H2(ads) on RuAl(100) with Al termination and a precoverage of 7.4 Al/nm², simulation cell of 1.07 nm² in the surface plane / rev-vdW-DF2 (remark: a stray imaginary mode, so a lower structure may lie near) / internal H-H bond length of the adsorbate: 0.76 Å
H2 on C2H5-precovered Ru(0001) (5.9 C2H5/nm²), simulation cell of 1.02 nm² in the surface plane / rev-vdW-DF2 (remark: a stray imaginary mode, so a lower structure may lie near; an adsorbed state may be short-lived) / internal H-H bond length of the adsorbate: 0.75 Å
H2 adsorbed on Al-terminated theta-CuAl2(001) / rev-vdW-DF2 / internal H-H bond length of the adsorbate: 0.75 Å
H2 on N(CH3)2-precovered Mo(110) (4.5 N(CH3)2/nm²), simulation cell of 1.12 nm² in the surface plane / rev-vdW-DF2 (remark: it may split as it lands) / internal H-H bond length of the adsorbate: 0.75 Å